Computed values

Calculations on AlBiS2 (aluminum bismuth sulfide) (space group P2/c, #13) with PBEsol yield a formation energy of -0.81 eV/atom.
Calculations on intermetallic TiTa2Mo (space group Fm-3m, #225) with HSE06 (remark: doubtful: it includes the strain energy of another functional's geometry) yield a formation energy of -0.02 eV/atom.
Calculations on VHf4S4Se6 (space group P3m1) with LDA (remark: doubtful: it includes the strain energy of another functional's geometry) yield a formation energy of -1.27 eV/atom.
With r2SCAN, we obtain for Bi5As4Se (space group Immm, #71) a formation energy of -0.03 eV/atom.
With BLYP+D3(BJ), we obtain for CuSiO3 (space group R3c, #161) a formation energy of -1.67 eV/atom.
Calculations on MgSnS2 (magnesium tin sulfide) (space group Pmm2, #25) with MACE-MPA-0 (machine-learned potential) yield a formation energy of -0.84 eV/atom.
Calculations on NiCu3 (space group Pmm2) with AM05 yield a formation energy of 0.03 eV/atom.
With MS-B86bl, we obtain for IrLaSbO6 (space group P312, #149) a formation energy of -1.67 eV/atom.
Calculations on MgCdS2 (magnesium cadmium sulfide) (space group Pmc21, #26) with SevenNet-l3i5 (machine-learned potential) yield a formation energy of -1.02 eV/atom.
Calculations on LaFeC2 (lanthanum iron carbide) (space group Cc, #9) with PET-OMat-S (machine-learned potential) yield a formation energy of -0.22 eV/atom.
With LDA, we obtain for SrBaGeS4 (space group P21/m, #11) (remark: doubtful: it includes the strain energy of another functional's geometry) a formation energy of -1.66 eV/atom.
Calculations on Bi2SbAsS6Se2 (space group P1, #1) with PET-MAD-S 1.6 (machine-learned potential) yield a formation energy of -0.16 eV/atom.